First-principles data

| compound | theory | remark | result |
|---|---|---|---|
| Pna21 BiInO3(100) on I4/mcm SrS2(112) | r2SCAN+rVV10 with HSE06 band edges | - | barrier height for holes going from BiInO3 to SrS2 -1.92 eV; barrier height for electrons going from SrS2 to BiInO3 -0.461 eV |
| cubic KBr(110)/hexagonal BaAgSb(10-12), fit 2 | r2SCAN+rVV10 with HSE06 band edges | - | barrier height for holes going from KBr to BaAgSb -4.07 eV; barrier height for electrons going from BaAgSb to KBr 1.09 eV |
| Fm-3m MgO(100) on Fm-3m GeTe(100) | r2SCAN+rVV10 with HSE06 band edges | - | barrier height for holes going from MgO to GeTe -1.94 eV; barrier height for electrons going from GeTe to MgO 4.47 eV |
| trigonal CaMg2N2(0001)/rhombohedral RbHoSe2(0001), fit 2 | r2SCAN+rVV10 with HSE06 band edges | 4f levels left out | barrier height for holes going from CaMg2N2 to RbHoSe2 -1.82 eV; barrier height for electrons going from RbHoSe2 to CaMg2N2 -1.08 eV |